First-principles data

| Compound | System | Method | Remark | Shortest bond from adsorbate Co to surface Co [Å] | Shortest bond from adsorbate Cl to surface Co [Å] | Co-Cl bond length within the adsorbate [Å] |
|---|---|---|---|---|---|---|
| CoCl on Al/Co-terminated CoAl(110) with 17.6 preadsorbed Co atoms per nm² | 0.91 nm² cell | rev-vdW-DF2 | an adsorbed state may be short-lived | 2.23 | 2.31 | 2.23 |